{"formula": "CsRbNi2Cl6", "sg": "P-6m2", "xc": "PBE+U", "remark": "doubtful: it includes the strain energy of another functional's geometry", "enthalpy of mixing ΔH_mix from the P63/mmc end members RbNiCl3 and CsNiCl3 [meV atom⁻¹]": 1.859}